{"compound": "bixbyite In2O3", "space_group": "Ia-3, #206", "system": "Mo-Si pair (Mo_In–Si_In), charge +2, spin 1, on the In site with 6 O at a mean 2.19 Å and the In site with 6 O at a mean 2.19 Å, about C1 symmetry, nucleus: In with 6 O at 2.11 to 2.35 Å, 3.42 Å from the atom with the most spin", "method": "DFT-HSE06", "remark": "the isotropic part lacks core polarization", "isotropic ¹¹⁵In hyperfine coupling a [MHz]": 76.2, "axial ¹¹⁵In hyperfine coupling b (A∥ = a + 2b) [MHz]": 1.63}
{"compound": "ZB InP", "system": "Ga incorporated on the P sublattice (Ga_P), charge +3, spin 1/2, about Cs symmetry, nucleus: In with 4 P at 2.53 to 2.63 Å, 3.66 Å from the atom with the most spin, mean of 2 alike", "method": "DD-PBE0 on HSE06 geometries", "remark": "this charge is never the stable one; the isotropic part lacks core polarization", "isotropic ¹¹⁵In hyperfine coupling a [MHz]": 23.2, "axial ¹¹⁵In hyperfine coupling b (A∥ = a + 2b) [MHz]": 1.45}